DFT results

Crystal, Symmetry, Functional, Remark, Result
trigonal KBaBiI6, P312, DFT-PBEsol, -, average ε_∞ 4.002; isotropically averaged refractive index n(λ → ∞) 2.000; birefringence Δn (n_e − n_o) -0.064
tetragonal KBe4As3, P4/mmm, DFT-PBEsol, -, formation energy -0.25 eV/atom
rhombohedral Sc2Cu2C, R-3m, PET-OMat-S (machine-learned potential), -, bulk modulus K 89 GPa
CdHg2MgTe4, I-4, CAM-B3LYP, -, theoretical minimum vertical band gap 3.384 eV
rhombohedral NbBSe, R-3m, optB86b-vdW, -, D(E) averaged from about 0.2 eV below to about 0.2 eV above E_F 0.242 states/eV per atom
cubic HfMnAuRh, F-43m, DFT-r2SCAN, -, volume 16.9 Å³/atom
tetragonal Zn2GeSiN4, I-4, DFT-PBEsol, -, conduction-band effective mass 0.25 m₀
tetragonal IrPt2Pd, P4/mmm, DFT-r2SCAN, -, mass density 19.17 g/cm^3; mean nearest-neighbour distance 2.731 Å; lattice parameter along the a axis 2.774 Å; unit-cell parameter c 7.752 Å; average distance from the Ir site to its 12 nearest neighbors 2.736 Å
rhombohedral Al7P2AsSb4, R3m, PET-OMAD-S (machine-learned potential), -, shear modulus (VRH average) 29.63 GPa; isotropic Young's modulus in the Voigt–Reuss–Hill (VRH) scheme 76.14 GPa; C11 101.6 GPa; C12 38.38 GPa; C13 33.80 GPa; C33 116.1 GPa
HfZrMoCu, P4mm, DFT-HSE06, -, volume 18.0 Å³/atom
monoclinic PbCd2ZnSe4, Pm, DFT-r2SCAN, -, formation energy -0.66 eV/atom
LaCO, C2/m, RS-DDH+SOC, -, theoretical energy gap 5.02 eV
L21 VCo2Al, -, DFT-PBEsol, -, volume 11.5 Å³/atom
tetragonal Sn2MnO4, P4_2/mbc, DFT-r2SCAN, not the ground state, magnetic moment per atom 0.43 Bohr magnetons per atom
CoZrF6, R-3, SevenNet-l3i5 (machine-learned potential), doubtful, frequency of the lowest Γ-point optical mode (negative values denote imaginary frequencies) 15.34 cm^-1
tetragonal HfRu2Ge, P4/mmm, DFT-r2SCAN, -, bulk modulus K 229 GPa